- TiF2 (Fm-3m): PW91 largest spin moment on one atom 1.515 μB
- L12 Ni3Ge (Pm-3m), on the lattice of Ni3Si: r2SCAN meta-GGA largest spin moment on one atom 0.000 μB
- VFeBi (F-43m), on the lattice of VFeSb: rSCAN (remark: doubtful) largest spin moment on one atom 0.809 μB
- lutetium nickel antimonide LuNiSb (F-43m), on the lattice of TiNiSb: SCAN largest spin moment on one atom 0.000 μB
- titanium chloride TiCl2 (Fm-3m): DFT (PBEsol) largest spin moment on one atom 1.551 μB
- perovskite KVF3 (Pm-3m): r2SCAN meta-GGA (remark: not the ground state) largest spin moment on one atom 2.695 μB
- titanium bromide TiBr2 (Fm-3m): HSE06+D3(BJ) largest spin moment on one atom 1.683 μB
- half-Heusler VFeSb, on the lattice of NbFeSb: r2SCAN meta-GGA (remark: doubtful) largest spin moment on one atom 2.077 μB